{"formula": "Nb3GaSi", "sg": "Cmmm", "case": "(110) slab", "xc": "RPA, on RPBE's structures", "adsorption energy of CO in the RPA [eV]": -2.44}
{"formula": "Sr2AgCd", "sg": "Amm2", "case": "(001) surface", "xc": "RPA, on RPBE's structures", "remark": "relaxed again to a volume 10% larger than its try's", "adsorption energy of CO in the RPA [eV]": -0.19}
{"formula": "CaAg5In", "sg": "I-4m2", "case": "(110) slab", "xc": "RPA, on RPBE's structures", "remark": "relaxed again to a volume 8% larger than its try's", "adsorption energy of CO in the RPA [eV]": -0.26}
{"formula": "YTaGe", "sg": "P4/nmm", "case": "(001) slab", "xc": "RPA, on RPBE's structures", "adsorption energy of CO in the RPA [eV]": -1.06}
{"formula": "ThAg8Al4", "sg": "I4/mmm", "case": "(110) surface", "xc": "RPA, on RPBE's structures", "adsorption energy of CO in the RPA [eV]": -0.20}
{"formula": "3R-Nb2CS2", "case": "(0001) slab", "xc": "RPA, on RPBE's structures", "adsorption energy of CO in the RPA [eV]": -0.06}
{"formula": "Er2CuSb4", "sg": "P-4m2", "case": "(001) slab", "xc": "RPA, on RPBE's structures", "adsorption energy of CO in the RPA [eV]": -0.38}
{"formula": "BaRh2P2", "sg": "I4/mmm", "case": "(001) slab", "xc": "RPA, on RPBE's structures", "adsorption energy of CO in the RPA [eV]": -0.28}
{"formula": "CaRh6SiAs3", "sg": "P-6m2", "case": "(0001) surface, sites: 2", "xc": "RPA, on RPBE's structures", "adsorption energy of CO in the RPA [eV]": -2.03}
{"formula": "Zr2TiC3", "sg": "P-3m1", "case": "(11-22) slab", "xc": "RPA, on RPBE's structures", "adsorption energy of CO in the RPA [eV]": -3.07}
{"formula": "TaNb2Pd", "sg": "Cmmm", "case": "(001) slab", "xc": "RPA, on RPBE's structures", "adsorption energy of CO in the RPA [eV]": -2.03}
{"formula": "HfNiIr2", "sg": "P4/mmm", "case": "(111) slab", "xc": "RPA, on RPBE's structures", "adsorption energy of CO in the RPA [eV]": -1.80}
{"formula": "ZrRu3B", "sg": "Pm-3m", "case": "(100) slab", "xc": "RPA, on RPBE's structures", "adsorption energy of CO in the RPA [eV]": -2.17}
{"formula": "YRu2Si2", "sg": "I4/mmm", "case": "(001) slab, sites: 2", "xc": "RPA, on RPBE's structures", "adsorption energy of CO in the RPA [eV]": -0.44}
{"formula": "TbNi2Al", "sg": "P63/mmc", "case": "(0001) surface", "xc": "RPA, on RPBE's structures", "adsorption energy of CO in the RPA [eV]": -2.03}
{"formula": "Rh3Pb2Sb", "sg": "Cmcm", "case": "(100) slab", "xc": "RPA, on RPBE's structures", "adsorption energy of CO in the RPA [eV]": -1.28}
{"formula": "Ag2CdGeTe2Se2", "sg": "C2", "case": "(100) slab, sites: 1", "xc": "the study of adsorption in the RPA (on RPBE's orbitals and r²SCAN+rVV10's structures)", "adsorption energy of CO in the RPA [eV]": 0.10}
{"formula": "Zr2Be2In", "sg": "P-3m1", "case": "(0001) slab, sites: 2", "xc": "RPA, on RPBE's structures", "adsorption energy of CO in the RPA [eV]": -3.51}
{"formula": "CaPd2Au3", "sg": "P6/mmm", "case": "(0001) slab", "xc": "RPA, on RPBE's structures", "adsorption energy of CO in the RPA [eV]": -1.35}
{"formula": "CaNi4B", "sg": "P6/mmm", "case": "(10-10) surface", "xc": "RPA, on RPBE's structures", "adsorption energy of CO in the RPA [eV]": -1.84}
{"formula": "TbMgNi", "sg": "Cmcm", "case": "(010) slab", "xc": "RPA, on RPBE's structures", "adsorption energy of CO in the RPA [eV]": -1.73}
{"formula": "TiNiP2", "sg": "Pnma", "case": "(001) slab", "xc": "RPA, on RPBE's structures", "adsorption energy of CO in the RPA [eV]": -0.62}
{"formula": "Hf2Rh6H", "sg": "Fm-3m", "case": "(111) slab", "xc": "RPA, on RPBE's structures", "adsorption energy of CO in the RPA [eV]": -1.84}
{"formula": "TbNiZn", "sg": "P-62m", "case": "(10-10) slab", "xc": "RPA, on RPBE's structures", "adsorption energy of CO in the RPA [eV]": -2.03}
{"formula": "SrCu", "sg": "P63/mmc", "case": "(0001) slab", "xc": "RPA, on RPBE's structures", "adsorption energy of CO in the RPA [eV]": -0.35}
{"formula": "Ti2Nb2C3", "sg": "R-3m", "case": "(0001) slab, sites: 2", "xc": "RPA, on RPBE's structures", "adsorption energy of CO in the RPA [eV]": -2.31}
{"formula": "MoIr5", "sg": "Cmmm", "case": "(131) slab", "xc": "RPA, on RPBE's structures", "adsorption energy of CO in the RPA [eV]": -1.79}
{"formula": "Zr2Co3Ga", "sg": "P63/mmc", "case": "(0001) slab", "xc": "RPA, on RPBE's structures", "adsorption energy of CO in the RPA [eV]": -1.60}
{"formula": "AgZnAl", "sg": "Amm2", "case": "(102) slab, sites: 2", "xc": "RPA, on RPBE's structures", "adsorption energy of CO in the RPA [eV]": -0.11}
{"formula": "Re3Ni", "sg": "P63/mmc", "case": "(0001) slab", "xc": "RPA, on RPBE's structures", "adsorption energy of CO in the RPA [eV]": -1.49}
{"formula": "Hf2Mo2C3", "sg": "C2/m", "case": "(31-1) surface", "xc": "RPA, on RPBE's structures", "adsorption energy of CO in the RPA [eV]": -1.13}
{"formula": "MgPd6Pb", "sg": "P4/mmm", "case": "(001) slab, sites: 2", "xc": "RPA, on RPBE's structures", "adsorption energy of CO in the RPA [eV]": -1.50}